Simulation summary

[DFT (PBEsol)] Mg₂HgZnO₄ (Imm2, no. 44): density of states N(E) averaged over approximately E_F ± 0.4 eV = 0.065 states/eV per atom
[DFT-LDA] Sn₂SSe (P4/nmm, no. 129): formation energy per atom = -0.43 eV atom⁻¹